In experiments on SiO2 (amorphous, fused silica), the mean surface energy is 0.3 J/m² (approximate, solid-vapour). With BKS (force field), we obtain for the (100) surface of stishovite (SiO2) in P42/mnm, no. 136 (t_film = 8.4 Å) a surface energy of 3.04 J/m2.

With B3PW91, we obtain for a neutral Mg-on-Ba antisite in BaMgSi in Pnma (24-atom cell) a theoretical widest gap near the Fermi level of 0.539 eV and a theoretical gap between filled and empty levels of 0.539 eV.

With DFT-r2SCAN, we obtain for ordered Sr0.25Ca0.75O3 in C2, no. 5 a volume of 12.7 Å³/atom.

With PBEsol+D3(BJ), we obtain for Mg2SeBr2 in C2/m, no. 12 a volume of 22.7 Å³/atom.

Calculations on an InRh5Ta4(110) slab in P4/mmm, no. 123 (t_film = 6.1 Å) with DFT-HSE06 yield a density of states within about 0.2 eV of the Fermi level of 0.536 states/eV per atom.

With DFT-HSE06, we obtain for Ca_Y in orthorhombic YLaO3 (1 out of 8) a net spin moment of the cell of 1 μB.

With DFT-PBEsol, we obtain for Bi substituting for Ge in Si2GeSn in P-3m1 (1 in 8) a substitution energy of 1.08 eV.

Calculations on neutral Vac_Nb in NbTi4C3N2 in R-3m, no. 166 (supercell size: 40 atoms) with DFT-r2SCAN yield a mean outward shift of the defect site's first shell of neighbours of 0.038 Å and a largest shift of a host atom of 0.069 Å.

With MACE-MPA-0 (machine-learned potential), we obtain for a corundum-type Ga2O3(11-20) slab (t_film = 7.5 Å) a surface energy of 1.29 J/m2.

With HSE06+D3(BJ), we obtain for PbLa2I2 in P-3m1, no. 164 a theoretical smallest direct gap of 0.730 eV and a hole mass (harmonic mean over directions) of 0.553 m_e.

With PET-OMAD-S (machine-learned potential), we obtain for neutral Al_i in AlIn5As6 in P-1, no. 2 (36-atom supercell, referenced to the pure elements) a defect formation energy of -0.35 eV.

With DFT-PBEsol, we obtain for GaMnGe in I4/mmm, no. 139 (remark: without LO-TO splitting) a top optical phonon of 278 cm-1.

Calculations on a (110) surface slab of AuSn (around 15 angstroms thick, outermost tin swapped out for aluminum) with DFT (LDA) yield a density of states within about 0.2 eV of the Fermi level of 0.439 states/eV per atom.

With DFT-PBEsol, we obtain for double perovskite PtNiLa2O6 (remark: without LO-TO splitting) a top optical phonon of 566 cm-1.

With DFT-HSE06, we obtain for Cs3H2F in Immm, no. 71 a theoretical smallest direct gap of 3.827 eV.

Calculations on neutral H_i in ZnWNb14 in P4/mmm, no. 123 (32-atom supercell, referenced to the pure elements) with r²SCAN+SOC (remark: doubtful: it includes the strain energy of another functional's geometry) yield a defect formation energy of -0.43 eV.

With DFT-PBEsol, we obtain for MnPtCu2 in I4/mmm an energy of formation of -0.13 eV/atom.

Calculations on a Ga3VTi4(101) slab in I4/mcm, no. 140 (t_film = 11.0 Å) with DFT-PBEsol yield a density of states within about 0.2 eV of the Fermi level of 1.156 states/eV per atom, a spin polarisation near the Fermi level of -2.48 % and a largest spin moment on one atom of 0.617 μB.

Calculations on Ni6In2N in Fm-3m with DFT (LDA) (remark: doubtful: it includes the strain energy of another functional's geometry) yield an energy of formation of -0.21 eV/atom.

Calculations on Ti2Ru4Ni2AlSi3 in I4mm with PET-OMat-S (machine-learned potential) yield a volume of 13.0 Å³/atom.

Calculations on CdLiAgSiSe2S2 in P1, no. 1 with optB86b-vdW yield a mean electron mass of 0.21 m_e.

With HISS, we obtain for a V2Ga2O7(110) slab in C2/m, no. 12 (t_film = 4.9 Å) (remark: doubtful: the cells may be in different spin or electronic states, so their differences needn't come from the stated change) an ionization energy of 7.19 eV.

With PET-MAD-S 1.6 (machine-learned potential), we obtain for Sn3Ag8 in C2/m, no. 12 a lowest optical phonon at the zone centre (negative if imaginary) of 38.88 cm⁻¹.

With DFT-PBEsol, we obtain for Ru3Ca2O8 in C2/m, no. 12 a lattice constant a of 11.18 Å, a lattice constant b of 5.647 Å and a lattice constant c of 5.364 Å.